{"formula": "clean Ge(001)-2×1", "case": "reaction Si (adatom) + Ge (top layer) → Si (top layer) + Ge (adatom) (incorporation of an adatom), 2.56 nm² cell", "xc": "r2SCAN+rVV10", "bond length averaged over the Si adatom's bonds to the host lattice [Å]": 2.46, "bond length averaged over the top-layer Si atom's bonds to the host lattice [Å]": 2.46}
{"formula": "clean AlAs(110)", "case": "reaction Si (adatom) + Al (top layer) → Si (top layer) + Al (adatom) (incorporation of an adatom), 1.36 nm² cell", "xc": "r2SCAN+rVV10", "bond length averaged over the Si adatom's bonds to the host lattice [Å]": 2.48, "bond length averaged over the top-layer Si atom's bonds to the host lattice [Å]": 2.45}
{"formula": "clean GaN(101̄0) surface under −3.0% in-plane strain", "case": "neutral Si atom on Ga's site, cell cross-section 1.24 nm² parallel to the surface", "xc": "r2SCAN+rVV10", "remark": "the reference has a trapped carrier, so it depends on that one's depth", "average bond length between Si in the outermost atomic layer and its host neighbors [Å]": 1.75, "average Si–host bond length for Si in the second atomic layer [Å]": 1.74, "mean distance from Si in the third atomic layer to its bonded host neighbours [Å]": 1.75, "mean length of the Si atom's bonds to the host (in the fourth atomic layer) [Å]": 1.76}
{"formula": "clean InP(001)-2×4 with mixed dimers", "case": "neutral Si atom on P's site, 2.77 nm² cell", "xc": "r2SCAN+rVV10", "remark": "a carrier lies partly on the slab's underside", "average bond length between Si in the outermost atomic layer and its host neighbors [Å]": 2.61, "mean distance from Si in the third atomic layer to its bonded host neighbours [Å]": 2.60, "mean length of the Si atom's bonds to the host (in the fifth atomic layer) [Å]": 2.56, "mean length of the Si atom's bonds to the host (in the seventh atomic layer) [Å]": 2.54}